Calculated properties

When a neutral Tb vacancy in TbAu2TlAs2 in P63/mmc (Tb-rich) is calculated with r²SCAN, the energy of formation is 4.20 eV.